Compound	Space group	System	Theory	Remark	Result
NbTaMo2As6	Cm	at 6 GPa	HSE06	-	density of states within about 0.2 eV of the Fermi level 0.296 states/eV per atom
ZrMoV2N4	P-6m2	-	WC	-	density of states within about 0.2 eV of the Fermi level 0.616 states/eV per atom
Mo7Ni	P4/mmm	-	LDA	-	density of states within about 0.2 eV of the Fermi level 0.897 states/eV per atom
CuCaO2	Cmmm	-3% biaxial strain in the (010) plane	OFR2	-	density of states within about 0.2 eV of the Fermi level 0.269 states/eV per atom
Ge2MnReO6	Fm-3m	-	r2SCAN-L	doubtful	density of states within about 0.2 eV of the Fermi level 0.333 states/eV per atom; spin polarisation near the Fermi level -8.24 %; largest spin moment on one atom 2.716 μB
Ni3Pt2Mn	Pmmm	at 4 GPa	TM	-	density of states within about 0.2 eV of the Fermi level 1.074 states/eV per atom; spin polarisation near the Fermi level -26.96 %; largest spin moment on one atom 3.456 μB
Zn4NbMn	F-43m	on the lattice of TiNbZn4	r²SCAN	-	density of states within about 0.2 eV of the Fermi level 0.379 states/eV per atom; spin polarisation near the Fermi level 39.46 %; largest spin moment on one atom 3.612 μB
Sb3AsSeS2	Cm	on the lattice of Tl3AsSeS2	r2SCAN+rVV10	-	density of states within about 0.2 eV of the Fermi level 0.168 states/eV per atom
VSnS3Se	Pm	-	LDA	-	density of states within about 0.2 eV of the Fermi level 0.469 states/eV per atom; spin polarisation near the Fermi level 53.39 %; largest spin moment on one atom 0.729 μB
Rh6TiHf	P4/mmm	+2.4% biaxial strain in the (001) plane, other dimensions held	HSE06	-	density of states within about 0.2 eV of the Fermi level 0.663 states/eV per atom; energy relative to the unstrained cell 27.07 meV/atom; mean in-plane stress, positive in tension 11.84 GPa
Cr2LaSi2	I4/mmm	-1.6% uniaxial strain along [110]	GGA-PBEsol	-	density of states within about 0.2 eV of the Fermi level 0.479 states/eV per atom; largest spin moment on one atom 2.150 μB; energy relative to the unstrained cell 2.340 meV/atom; uniaxial stress, positive in tension -2.712 GPa
NbB2	R-3m	-	GGA-PBEsol	-	density of states within about 0.2 eV of the Fermi level 0.124 states/eV per atom
W5Ta2Cu	Pm	on the lattice of TiTa2W5	HSE06	-	density of states within about 0.2 eV of the Fermi level 0.455 states/eV per atom
SnPt6Ta	P4/mmm	-	GGA-PBEsol	-	density of states within about 0.2 eV of the Fermi level 0.538 states/eV per atom
Al4FeCo2	I4mm	-	r2SCAN+rVV10	-	density of states within about 0.2 eV of the Fermi level 0.394 states/eV per atom; spin polarisation near the Fermi level -12.75 %; largest spin moment on one atom 2.695 μB
MgCd2Hg2Te5	C2/m	at 2 GPa	r²SCAN	-	density of states within about 0.2 eV of the Fermi level 0.402 states/eV per atom
ZnIrY2	P4/mmm	-	r2SCAN-L	-	density of states within about 0.2 eV of the Fermi level 0.624 states/eV per atom
VSe	P63/mmc	+1.6% uniaxial strain along [1-100]	r²SCAN	not the ground state	density of states within about 0.2 eV of the Fermi level 0.090 states/eV per atom; spin polarisation near the Fermi level 33.59 %; largest spin moment on one atom 2.717 μB; energy relative to the unstrained cell 1.592 meV/atom; uniaxial stress, positive in tension 1.657 GPa
Al2Ti5C3 MAX phase	-	-1% uniaxial strain along [11-20]	HSE06	-	density of states within about 0.2 eV of the Fermi level 0.226 states/eV per atom; energy relative to the unstrained cell 1.492 meV/atom; uniaxial stress, positive in tension -3.652 GPa
AlCuIr2	P4/mmm	-	GGA-PBEsol	-	density of states within about 0.2 eV of the Fermi level 0.926 states/eV per atom; mean Fermi velocity 3.092 10⁵ m/s; shear modulus (Hill average) 107.5 GPa; Young's modulus (Hill average) 283.1 GPa; elastic constant C11 438.7 GPa; elastic constant C12 121.7 GPa
FeAgP	P4/nmm	at 1.5 GPa	OFR2	-	density of states within about 0.2 eV of the Fermi level 0.290 states/eV per atom
PbBe2S3	P-3m1	-	SCAN	-	density of states within about 0.2 eV of the Fermi level 0.073 states/eV per atom
ZnNi3Hf4	P4/mmm	-	HSE03+SOC	-	density of states within about 0.2 eV of the Fermi level 0.575 states/eV per atom
AuScTe2	R-3m	on the lattice of ScInTe2	LDA	-	density of states within about 0.2 eV of the Fermi level 0.382 states/eV per atom; mean Fermi velocity 3.454 10⁵ m/s